formula	space group	system	theory	remark	result
ordered ScTe<sub>0.75</sub>Se<sub>0.25</sub>	#65	+2.4% uniaxial strain along [100]	HSE06	-	density of states within about 0.2 eV of the Fermi level 0.421 states/eV per atom
HfPdCuIn intermetallic	#216	-	LAK	-	volume 17.7 Å³ per atom
In<sub>3</sub>B<sub>2</sub>PAs<sub>4</sub>	#44	-	TM	doubtful: it includes the strain energy of another functional's geometry	formation energy 0.18 eV per atom
Ni<sub>3</sub>Pt<sub>4</sub>Cu intermetallic	#123	-	PBEsol	-	computed band gap 0.00 eV
Ru<sub>2</sub>AgCu<sub>3</sub> intermetallic	#38	-1.5% uniaxial strain along [001]	rMS-RPBEl	-	density of states within about 0.2 eV of the Fermi level 1.120 states/eV per atom
scandium nickel gallium germanide Sc<sub>3</sub>NiGa<sub>3</sub>Ge<sub>2</sub>	#189	-	PBEsol	-	lowest optical phonon at the zone centre (negative if imaginary) 116.7 cm⁻¹
Cu<sub>3</sub>AsTe<sub>4</sub>	#121	-	PET-MAD-S 1.6 (machine-learned potential)	-	elastic constant C44 26.83 GPa; Poisson's ratio (Hill average) 0.337; longitudinal speed of sound in a polycrystal 3.619 km/s; transverse speed of sound in a polycrystal 1.795 km/s; elastic Debye temperature 200.8 K
iron cobalt oxide FeCoO<sub>4</sub>	#44	-	HSE06	doubtful	volume 8.5 Å³ per atom
RaAgSF	#129	-	PBEsol	-	bulk modulus 59 GPa
Hf3Ta2Co2	C2/m	-	PBEsol	-	mean distance from the Ta site to its 2 nearest neighbours 2.560 Å
ordered CdS<sub>0.25</sub>Se<sub>0.5</sub>Te<sub>0.25</sub>	#115	+1% uniaxial strain along [001], other dimensions held	PET-OMAD-S+D3(BJ) (machine-learned potential)	-	energy relative to the unstrained cell 0.544 meV/atom; uniaxial stress, positive in tension 0.624 GPa
cesium chromium selenide CsCrSe<sub>2</sub>	#166	-	r2SCAN	-	volume 26.5 Å³ per atom